At the r2SCAN+U (on a learned potential's structures, which DFT didn't relax again where its forces were small, with any size correction from that potential's own relaxations) level, Tm2V2O7 (Fd-3m) (ion: O, by: vacancy, directions: 3) (remark: here with no correction for the supercell's size) shows a migration barrier for O by vacancies in all three directions of 0.23 eV.